formula & space group & case & functional & remark & result \\
\hline
Ta$_2$VMnCo$_2$ & C2/m & - & r2SCAN & doubtful & total magnetic moment per atom 0.53 μB per atom \\
Li$_2$AgZn & P4/mmm & P = 6 GPa & PBEsol & doubtful & mean magnitude of the group velocity on the Fermi surface 8.975 10⁵ m/s \\